Computed values

With r²SCAN, we obtain for the (100) surface of AsCuGeZr [P4/nmm] (9.2 Å film) a density of states within about 0.2 eV of the Fermi level of 0.379 states/eV per atom.